{"formula": "Mo monomer on Cu(100) with a quarter of the first-layer atoms replaced by Pt", "xc": "RPBE", "remark": "not checked against measurements; functionals disagree on its spin; the added element's arrangement is assumed", "hopping diffusion barrier in the easiest direction [eV]": 0.629, "barrier for exchange with a surface atom [eV]": 0.590}
{"formula": "a single Co adatom on Ru(0001) with Mn in a quarter of its top layer", "xc": "RPBE", "remark": "not checked against measurements; the added element's arrangement is assumed", "hopping diffusion barrier in the easiest direction [eV]": 0.450}